Computed values

Crystal; Space group; Case; Method; Result
gallium nitride; -; Ga-site Fe next to Ga-site B (Fe(Ga)–B(Ga)), charge -1, spin 2, about C1 symmetry, nucleus: B with 4 N at 1.59 to 1.70 Å, part of the defect, 3.13 Å from the atom with the most spin; HSE06; "e²qQ/h for ¹¹B -0.71 MHz; asymmetry of the EFG tensor 0.32; N↑ − N↓ in the atom's Voronoi cell 0.004 electrons"
boron nitride; F4̄3m, #216; B-site vanadium, charge +1, spin 1/2, about D2d symmetry, nucleus: B with 4 N at 1.55 to 1.57 Å, 4.44 Å from the atom with the most spin, mean of 8 alike; HSE06; "e²qQ/h for ¹¹B -0.17 MHz; N↑ − N↓ in the atom's Voronoi cell 0.000 electrons"